Computed values

Calculations on the reaction AsH3 → AsH2* + H* on amorphous HfO2 with 6.7 OH per nm² (1.19 nm² cell) with rev-vdW-DF2//r²SCAN+rVV10 (remark: r2SCAN+rVV10 missed its lab check on barriers; one patch of a glass that a learned potential made) yield an activation barrier (from the adsorbed state) of 1.94 eV and a transition-state energy (relative to the separated reactants) of 1.51 eV.